Formula  Symmetry  Case  Method  Remark  ΔE_sub [eV]
Pd2Zn3  R-3m  In substituting for Zn (next to 6 Pd and 8 Zn), 1 in 21  HSE06  -  0.16
Zn2SSe  Pmc21  Al substituting for Zn (site 3 of 4), 1 in 16  vdW-DF2  doubtful: it includes the strain energy of another functional's geometry  0.32
B2 RuSi  -  rhenium on the silicon site, site fraction 1/16  optB88-vdW  doubtful: it includes the strain energy of another functional's geometry  3.57
SrAgO2  P4/mmm  Cu substituting for Ag, 1 in 8  PBEsol  -  -0.89